Calculated properties

We ran PBE on a layer of TiN (thickness 6 nm) with Sc atoms along the Σ = 5 (210) CSL boundaries and found that its Cu solution energy is 0.832 eV, its Cu migration barrier is 0.978 eV and its GB energy is 1.63 J/m^2.
We ran PBE on 2 nm of TiN with Σ5(210) boundaries lined with Mg and O and found that its Cu solution energy is 1.11 eV, its Cu migration barrier is 0.957 eV and its GB energy is 1.33 J/m^2.